Simulation summary

r2SCAN predicts that LiHf2N3 (P-3m1) has a calculated bandgap energy of 2.26 eV.

evGW0 predicts that HgAl2TeSe3 (P1) has a calculated bandgap energy of 2.72 eV.